Simulation summary

Calculations on TiBa₄Sb₄ (P4₂/nmc) with r2SCAN+rVV10 (remark: without LO-TO splitting) yield a highest-frequency Γ mode without LO–TO splitting of 262 cm^-1. Calculations on Al₂Ba₃As₄ (Pnma) with HSE06 yield a clamped-ion dielectric permittivity ε(∞) of 8.30, an index of refraction (n) of 2.88, a birefringence Δn of 0.103, a reflectance R (hν < Eg) of 0.235 and an optical polarizability of 44.1 Å³ per formula unit. Calculations on M'-type terbium orthotantalate with r²SCAN yield a position of the strongest infrared absorption band of 657 cm^-1, an absolute infrared intensity of the most intense band of 1110 km/mol, a total integrated IR intensity of 5837 km/mol and an ωLO,max of 832 cm^-1. Calculations on NH₄LiBeF₄ (Pna2₁) with r²SCAN yield a maximum longitudinal piezoelectric stress coefficient of 0.35 C/m², a maximum longitudinal piezoelectric strain constant of 9.7 pC/N, a highest piezoelectric d constant for shear deformation of 17.7 pC/N, a hydrostatic piezoelectric strain coefficient (magnitude) of 6.2 pC/N, a maximum g33 over all directions of 182 mV m/N and a largest squared thickness coupling factor of 4.4 %. Calculations on PdPbF₄ (I4/mcm) (at 300 K) with r²SCAN yield a lattice thermal conductivity along the a axis within a single 100 nm grain of 1.4 W/m·K, a κL ∥ b (within one 100 nm grain) of 1.4 W/m·K and a lattice thermal conductivity along the c axis within a single 100 nm grain of 2.0 W/m·K. Calculations on SrTiB₂O₆ (R3̄) with r²SCAN yield an average second-order on-site IFC of Sr atoms of 95 N/m, an average second-order on-site IFC of Ti atoms of 355 N/m, an average second-order on-site IFC of B atoms of 606 N/m and an average second-order on-site IFC of O atoms of 324 N/m. With r2SCAN+rVV10, we obtain for Au₂BaGeSe₃S (P1) a ΔHf of -0.79 eV/atom. With r2SCAN+U, we obtain for MnSrSeO₆ (P312) an upper limit of the phonon spectrum of 742 cm^-1, a maximum ωLO(Γ) of 736 cm^-1, an average phonon frequency of 412 cm^-1, a Debye temperature from the mean phonon frequency of 790 K, a width of the largest phonon bandgap of 54 cm^-1 and a zero-point energy (ZPE) of 76.6 meV atom⁻¹.